Simulation summary

In3P2As (I-4m2) by DFT (PBEsol) -> total energy with respect to the P-4m2 configuration with 44% unlike-atom pairs 0.001 meV/atom